DFT results

Task: estimate the SevenNet-0 (machine-learned potential) result for Ba4As2HBr (R-3m, #166) (remark: doubtful: it relaxed to a cell whose proportions differ from the given one's by over 8%).
Answer: volume 35 Å³/atom

Task: estimate the HISS result for SnZn2SiAs4 (I-42m, #121) ((001) in-plane biaxial strain of +0.8%).
Answer: calculated minimum direct band gap 1.096 eV, E_strain 1.112 meV atom⁻¹ and mean in-plane stress (negative in compression) 0.958 GPa

Q: What does r2SCAN give for Zr2CdC (zirconium cadmium carbide) (P63/mmc, #194) (constrained to the Zr2InC lattice)?
A: The electron-phonon resistivity at 300 K is 29 μΩ cm.

Task: estimate the SevenNet-0 (machine-learned potential) result for chalcopyrite ZnSiN2 (at a pressure of 5 GPa).
Answer: volume 10 Å³/atom

Q: What does rev-vdW-DF2 give for intermetallic In4Sn (C2/m, #12) ((001) in-plane biaxial strain of +1.5%)?
A: The calculated band gap Eg is 0.0 eV.

Q: What does MS-B86bl give for Ti3MoSi2 (Fmm2) (+2% uniaxial strain along [010], other dimensions held)?
A: The density of electronic states g(E) within roughly 0.2 eV on either side of the Fermi level is 0.784 states/eV per atom, the E_strain is 5.908 meV atom⁻¹ and the stress along the uniaxial loading direction (positive for tension) is 6.289 GPa.

Q: What does LDA (VWN) give for intermetallic PtAg3 (Pm-3m, #221) ((111) in-plane biaxial strain of +2%) (remark: doubtful)?
A: The average band velocity magnitude at EF is 8.800 10⁵ m/s.

Task: estimate the PBEsol result for Heusler MnCo2Sb.
Answer: lowest optical phonon frequency at Γ (imaginary shown as negative) 199.5 cm^-1

Q: What does rev-vdW-DF2 give for ZnPb2SnSeTe3 (Pm, #6)?
A: The direction-averaged hole mass mh (harmonic mean) is 0.172 m₀.

Task: estimate the r2SCAN result for Sc2GeS (R-3m).
Answer: formation energy from the elements -1.5 eV atom⁻¹

Q: What does PBEsol give for intermetallic AgCu3In2 (P3m1, #156)?
A: The density of electronic states g(E) within roughly 0.2 eV on either side of the Fermi level is 0.320 states/eV per atom, the ħω_p (directional average) is 7.972 eV, the in-plane Drude plasma frequency is 8.002 eV, the intraband plasma energy for polarisation parallel to the c axis is 7.912 eV, the product of resistivity and electron mean free path, averaged over directions is 8.734 10⁻¹⁶ Ω m² and the (ρλ)_ab is 8.465 10⁻¹⁶ Ω m².

Task: estimate the r2SCAN result for intermetallic Cu8Ga (I4/mmm, #139).
Answer: volume 12 Å³/atom

Task: estimate the r2SCAN result for BaLaCuSe4 (barium lanthanum copper selenide) (I4mm, #107) (remark: without LO-TO splitting).
Answer: highest phonon wavenumber at q = 0 (without LO–TO splitting) 198 cm^-1

Task: estimate the vdW-DF3-opt2 result for Al4NAs2Bi (I-4).
Answer: density of electronic states g(E) within roughly 0.2 eV on either side of the Fermi level 0.123 states/eV per atom

Q: What does r2SCAN give for Pb3CdSn2S6 (lead cadmium tin sulfide) (Amm2, #38)?
A: The volume is 25 Å³/atom.

Task: estimate the vdW-DF3-opt2 result for In4P3As (P3m1, #156) (under uniaxial strain of +2.4% in the [0001] direction, other dimensions fixed).
Answer: calculated band gap Eg 0.0 eV